Computed values

crystal; space group; theory; ΔHf [eV/atom]
CoMo3Sb4O4F36; #1; r²SCAN+U+rVV10; -2.27